First-principles data

We ran r²SCAN+rVV10 on GeTe2 in P21/c and found that its bulk modulus is 16 GPa.
We ran r2SCAN meta-GGA on La5Th3Ge6 in Amm2 and found that its bulk modulus is 67 GPa.
We ran HSE06 hybrid DFT on cubic TaIrSi in #216 and found that its calculated least direct gap is 2.24 eV and its calculated band gap with spin-orbit coupling is 1.42 eV.
When trigonal HfCu2P2 in #164 is calculated with r2SCAN meta-GGA, the shear modulus is 71 GPa and the Young's modulus is 183 GPa.
When Zn4ScTe6 in P-3m1 is calculated with r2SCAN meta-GGA, the energy of formation is -0.67 eV per atom.
We ran r²SCAN+rVV10 on tetragonal Ca3YCu3O6Cl2 in #107 and found that its largest atomic moment is 0.29 μB, its magnetisation is 0.00 T, its size of the spin polarisation at Fermi level is 0.00 % and its lead of parallel spins over the best other order is -16 meV per magnetic atom.
As measured, NbC (NaCl-type, Fm-3m) has a cohesive energy of 8.145 eV per atom. As measured, NbC (cubic, Fm-3m) has a density of 7.82 g/cm³ (298 K). We ran r2SCAN meta-GGA on hexagonal niobium carbide in #194 and found that its density is 7.77 g/cm³, its energy above competing phases is 21 meV/atom, its cohesive energy is 7.65 eV/atom and its states at Fermi level is 0.24 per eV per atom.
When monoclinic Sn2GeO6 in #14 is calculated with HSE06 hybrid DFT, the calculated least direct gap is 3.27 eV and the calculated band gap with spin-orbit coupling is 3.27 eV.
We ran r²SCAN+U on orthorhombic nickel tellurite in #61 and found that its calculated least direct gap is 3.12 eV and its calculated band gap with spin-orbit coupling is 3.11 eV.
We ran r2SCAN meta-GGA on RuTaO4 in I41md and found that its shear modulus is 99 GPa and its Young's modulus is 264 GPa.
We ran r²SCAN+rVV10 on rhombohedral Ca2SnBr6 in #166 and found that its density is 3.83 g/cm³, its energy above competing phases is 19 meV/atom and its cohesive energy is 3.66 eV/atom.
When cubic ScCuSb in #216 (compare: mixture) is calculated with RPBE against the same mixture relaxed again, the energy in RPBE above the mixture of its competing phases is 148 meV per atom.